## In2MoO6Ti (P4/mmm, tetragonal)
revPBE results
remark: doubtful: it includes the strain energy of another functional's geometry
formation energy from the elements: -1.68 eV per atom

## As2SrV2 (P-3m1, trigonal)
LAK results
remark: doubtful: it includes the strain energy of another functional's geometry
formation energy from the elements: -0.61 eV per atom